According to scalar-relativistic r²SCAN, an isolated neutral Cr–Fe atom pair (lowest electronic state found) has an E_HOMO at R = 1.1 Å of -3.07 eV, an E_HOMO at R = 1.2 Å of -2.89 eV, an E_HOMO at R = 1.3 Å of -2.53 eV, an E_HOMO at R = 1.4 Å of -2.78 eV, an E_HOMO at R = 1.5 Å of -2.89 eV and an E_HOMO at R = 1.6 Å of -2.82 eV.

According to scalar-relativistic r²SCAN, an isolated neutral He–Sb atom pair (lowest electronic state found) has an E_HOMO at R = 0.35 Å of -6.07 eV, an E_HOMO at R = 0.4 Å of -6.12 eV, an E_HOMO at R = 0.45 Å of -6.16 eV, an E_HOMO at R = 0.5 Å of -6.15 eV, an E_HOMO at R = 0.6 Å of -5.94 eV and an E_HOMO at R = 0.7 Å of -5.59 eV.

At the scalar-relativistic r²SCAN level, an isolated pair of neutral Ar and Pb atoms (lowest electronic state found) shows an E_HOMO at R = 0.3 Å of -4.38 eV, an E_HOMO at R = 0.35 Å of -3.88 eV, an E_HOMO at R = 0.4 Å of -3.65 eV, an E_HOMO at R = 0.45 Å of -1.85 eV, an E_HOMO at R = 0.5 Å of -2.95 eV and an E_HOMO at R = 0.6 Å of -3.54 eV.

At the scalar-relativistic r²SCAN level, an isolated pair of neutral Cl and Cs atoms (lowest electronic state found) shows an E_HOMO at R = 0.25 Å of -3.83 eV, an E_HOMO at R = 0.3 Å of -3.67 eV, an E_HOMO at R = 0.35 Å of -3.83 eV, an E_HOMO at R = 0.4 Å of -3.99 eV, an E_HOMO at R = 0.45 Å of -3.92 eV and an E_HOMO at R = 0.5 Å of -3.88 eV.

According to scalar-relativistic r²SCAN, an isolated neutral Ar–Hg atom pair (lowest electronic state found) has an E_HOMO at R = 3.5 Å of -6.93 eV.

At the scalar-relativistic r²SCAN level, an isolated neutral Si–Ti atom pair (lowest electronic state found) shows an E_HOMO at R = 1 Å of -2.74 eV, an E_HOMO at R = 1.1 Å of -3.37 eV, an E_HOMO at R = 1.2 Å of -3.46 eV, an E_HOMO at R = 1.3 Å of -3.37 eV, an E_HOMO at R = 1.4 Å of -3.10 eV and an E_HOMO at R = 1.5 Å of -3.80 eV.

According to scalar-relativistic r²SCAN, an isolated neutral Mo–Au atom pair (lowest electronic state found) has an E_HOMO at R = 1.4 Å of -4.03 eV, an E_HOMO at R = 1.5 Å of -4.04 eV, an E_HOMO at R = 1.6 Å of -4.02 eV, an E_HOMO at R = 1.8 Å of -4.20 eV, an E_HOMO at R = 2 Å of -4.42 eV and an E_HOMO at R = 2.2 Å of -4.64 eV.

At the scalar-relativistic r²SCAN level, an isolated neutral Fe–Zr atom pair (lowest electronic state found) shows an E_HOMO at R = 1.2 Å of -3.66 eV, an E_HOMO at R = 1.3 Å of -3.71 eV, an E_HOMO at R = 1.4 Å of -3.79 eV, an E_HOMO at R = 1.5 Å of -3.90 eV, an E_HOMO at R = 1.6 Å of -4.02 eV and an E_HOMO at R = 1.8 Å of -3.74 eV.

According to scalar-relativistic r²SCAN, an isolated pair of neutral Ga and Sr atoms (lowest electronic state found) has an E_HOMO at R = 1.2 Å of -2.86 eV, an E_HOMO at R = 1.3 Å of -2.82 eV, an E_HOMO at R = 1.4 Å of -2.76 eV, an E_HOMO at R = 1.5 Å of -2.68 eV, an E_HOMO at R = 1.6 Å of -2.57 eV and an E_HOMO at R = 1.8 Å of -3.20 eV.

At the scalar-relativistic r²SCAN level, an isolated neutral Xe–Au atom pair (lowest electronic state found) shows an E_HOMO at R = 2.6 Å of -5.16 eV and an E_HOMO at R = 2.8 Å of -5.41 eV.

At the scalar-relativistic r²SCAN level, an isolated neutral Ar–Y atom pair (lowest electronic state found) shows an E_HOMO at R = 1.2 Å of -2.93 eV, an E_HOMO at R = 1.3 Å of -3.09 eV, an E_HOMO at R = 1.4 Å of -2.66 eV, an E_HOMO at R = 1.5 Å of -2.49 eV, an E_HOMO at R = 1.6 Å of -2.44 eV and an E_HOMO at R = 1.8 Å of -2.53 eV.

According to scalar-relativistic r²SCAN, an isolated pair of neutral Sr and Y atoms (lowest electronic state found) has an E_HOMO at R = 0.3 Å of -4.11 eV, an E_HOMO at R = 0.35 Å of -3.80 eV, an E_HOMO at R = 0.4 Å of -4.11 eV, an E_HOMO at R = 0.45 Å of -4.70 eV, an E_HOMO at R = 0.5 Å of -4.79 eV and an E_HOMO at R = 0.6 Å of -4.15 eV.